Q: What does r2SCAN+U give for V2PuBaO8 [C2/m]?
A: The magnetization is 0.23 T.

Q: What does r²SCAN give for BaCuSe2O6 [Pmn21]?
A: The magnetization is 0.074 T.